crystal & functional & result \\
\hline
Si hopping along Si⁰-Si²⁺-O at a Si(001)/SiO2 interface, model A (entry 4: Si-Si 2.37 Å, Si-O-Si 126°) at +0.6% strain & PET-MAD (a learned potential) & formation energy relative to the atom in crystalline Si 4.25 eV; migration barrier 0.0759 eV \\
insertion of AlCl into the H$_{3}$Si–SiH$_{2}$OH bond & ωB97M-V (PySCF, def2-TZVPD) & reaction energy -45.90 kJ/mol; singlet-triplet gap of the attacker 321.38 kJ/mol \\
elementary Ge diffusion step along the Si⁰–C–O linkage (substitutional C at the Si²⁺ position) at the interface between (001)-oriented silicon and SiO$_{2}$, strained by +4.0% (structural model B, entry 12, with Si–Si of 2.34 Å and Si–O–Si of 138°) & hybrid DFT (HSE06) & formation energy relative to the atom in crystalline Si 2.79 eV; energy change in the hop -2.93 eV \\
Na hopping along O-Si⁴⁺-O in amorphous SiO2, model B (around 70: Si-O-Si 132° and 141°) with charge +1 & PET-MAD (a learned potential) & energy change in the hop -0.0926 eV; migration barrier 0.0125 eV \\
Cu Σ13(510) GB (configuration 2) & PET-MAD (a learned potential, grain ang: 20, relaxed ang: 15) & boundary energy 1.04 J/m²; excess volume 0.306 Å \\
a Σ5(310) grain boundary in Mo & r2SCAN (VASP, on a learned potential's structure, coarse mesh) & boundary energy 1.82 J/m² \\
silicon contacted by amorphous Ti$_{0.50}$Si$_{0.50}$ (sample 14) with P in place of Si at site 4 of plane 3 (4 neighboring Si atoms) & r2SCAN (VASP, relaxed) & segregation energy from the bulk -0.751 eV; shift of the electron barrier -0.0891 eV; volume added by the dopant 1.59 Å³ \\
Ge hopping along Si⁰-Si¹⁺-O at a Si(110)/SiO2 interface, model G (entry 50: Si-Si 2.38 Å, Si-O-Si 150°) at -4.0% strain & PET-MAD (a learned potential) & formation energy relative to the atom in crystalline Si 3.60 eV; energy change in the hop -0.826 eV \\
C-doped W Σ3(112) grain boundary (interstitial site 1) & r2SCAN (our DFT code, relaxing) & segregation energy per defect -1.78 eV; excess volume 0.445 Å; specific resistance 1.696 fΩ m² \\
O2 on W(110) at +2% strain, with oxygen at 1/2 ML & PET-MAD (a learned potential) & O2 dissociation barrier 0.00 eV; O2 dissociative adsorption energy -8.79 eV \\
hop of sulfur along Si(III)-O-Si(IV) (across site 12, bond angle of 136° at O) at the model C interface between silicon (110) and SiO$_{2}$ under -0.1% strain & r2SCAN (VASP, relaxed) & energy change in the hop -0.137 eV; migration barrier 0.862 eV \\
W Σ5(310) GB (2× cell) with Cl_i (site 1) + S_W (loose site) & LDA (SIESTA, unrelaxed, minimal basis) & specific resistance 0.6186 fΩ m² \\
sulfur atom jumping along the Si⁰–Si²⁺–CH$_{2}$ route (CH$_{2}$ replacing O) in model H of the interface between (110) silicon and SiO$_{2}$ (entry 20, with Si–Si bond length 2.40 Å and Si–O–Si bond angle 129°) strained by +3.0% & hybrid DFT (HSE06) & energy change in the hop 1.11 eV; migration barrier 3.62 eV \\
S-decorated Cu Σ5(310) grain boundary (one S in void 1, one substituting for Cu at the compressed site) & PET-MAD (a learned potential) & segregation energy per defect -0.879 eV; boundary energy -0.45 J/m²; excess volume 1.86 Å \\
Σ13(510) grain boundary in Cu (second structure) with substitutional C at the tight site & PET-MAD (a learned potential) & segregation energy per defect -0.778 eV; excess volume 0.372 Å \\
oxygen on a monolayer of Ir on Os(0001) at -4.2% strain & BEEF-vdW (Quantum ESPRESSO) & O adsorption energy at 1/4 ML -1.20 eV; O adsorption energy from 1/4 to 1/2 ML -0.645 eV; change in work function at 1/4 ML 0.68 eV; upright O vibration at 1/4 ML 488 cm⁻¹ \\
Σ7(123) Ir bicrystal interface & LDA (SIESTA, unrelaxed, basis: double-ζ polarised) & specific resistance 0.6583 fΩ m² \\
O–Si⁴⁺–O hop of hydrogen around site 16 (∠Si–O–Si = 131° and 139°) in model D of a thick Si(001)–SiO$_{2}$ interface with a net charge of +1 & r2SCAN (CP2K, relaxed) & formation energy relative to the atom in crystalline Si and a host with the same charge -1.15 eV; energy change in the hop 0.442 eV \\
Si$_{0.5}$Ge$_{0.5}$ contacted by an amorphous Ti$_{0.33}$(Si,Ge)0.67 film incorporating boron on silicon site 10 (adjacent to 5 Ti, 2 Ge and 2 Si, sample 3) & HSE06 + SOC & segregation energy from the bulk -0.566 eV; shift of the electron barrier -0.0146 eV \\
Σ7(123) grain boundary in W with substitutional O at its most open site & DFT (r2SCAN) & segregation energy per defect -3.78 eV; excess volume 0.581 Å \\
oxygen on a monolayer of Re on Ir on Pd(111) at -4.9% strain & RPA (VASP) & O adsorption energy at 1/4 ML -3.12 eV \\
oxygen on Os(0001), after 1000 L of O2 at 250 K & PET-MAD (a learned potential) & adsorption energy of the last O atoms -2.24 eV; mean O adsorption energy -2.95 eV \\
O jump along Si(0)–Si(I)–O at the SiO$_{2}$/Si(001) interface (structure A, entry 16, with a Si–Si distance of 2.34 Å and a Si–O–Si angle of 139°) & r2SCAN (VASP, relaxed) & formation energy relative to the atom in crystalline Si -0.376 eV; energy change in the hop 4.49 eV \\
silicon contacted by amorphous Ti$_{0.50}$Si$_{0.50}$ (sample 14) with B in place of Si at site 4 of plane 3 (4 neighboring Si atoms) & HSE06 + SOC & segregation energy from the bulk -0.795 eV; shift of the electron barrier 0.352 eV \\
boron diffusion via Si⁰-Si³⁺-O in Si(110)/SiO$_{2}$ interface model E (entry 1, d(Si-Si) = 2.34 Å, ∠Si-O-Si = 115°) with a net charge of +1 & HSE06 (CP2K, on a learned potential's structure) & energy change in the hop 0.303 eV; migration barrier 0.965 eV \\
Se for Si in the film (site 5, with 6 Ti and 2 Si as neighbours) at a contact of amorphous Ti0.50Si0.50 on Si, wide sample 4 & a tunnelling model on r2SCAN (VASP, relaxed, force limit: 0.01) & log10 of the contact resistivity in Ω cm² -9.32 \\
Σ5(310) Mo GB with S_Mo at the loose site in a cell enlarged by a factor of 3 & LDA (CP2K, unrelaxed, minimal basis) & specific resistance 0.5786 fΩ m² \\
Σ5(210) rhodium grain boundary with phosphorus segregated to interstitial position 1 and the host atom at the spacious site removed & DFT (r2SCAN) & segregation energy per defect -1.47 eV; excess volume 1.63 Å; specific resistance 0.7518 fΩ m² \\
O on Al–Zn–Al(111) under -2.5% strain & HSE06 (our DFT code, free layers: 2, k points: 16, layers: 6) & O adsorption energy at 1/4 ML -4.47 eV; O adsorption energy from 1/4 to 1/2 ML -4.49 eV; O adsorption energy from 1/2 to 1 ML -4.86 eV; change in work function at 1/4 ML 0.19 eV \\
substitutional Ga on Si site 3 (1 Ti and 3 Si neighbors) in layer 1 of the a-Ti$_{0.33}$Si$_{0.67}$/Si interface (sample 4) & DFT (r2SCAN) & volume added by the dopant 3.87 Å³; energy left once the dopant is taken out 0.00095 eV; volume change left once the dopant is taken out, in size 0.22 Å³ \\
a (10-15) grain boundary in Ru with its tight atom taken out, in a 2-fold cell & LDA (CP2K, on a learned potential's structure) & specific resistance 0.7073 fΩ m² \\
C for Si in the film (site 13, with 5 Ti and 4 Si as neighbours) at a contact of amorphous Ti0.33Si0.67 on Si, sample 4 & r2SCAN (VASP, relaxed) & segregation energy from the bulk 0.423 eV; shift of the electron barrier -0.109 eV; volume added by the dopant -5.23 Å³ \\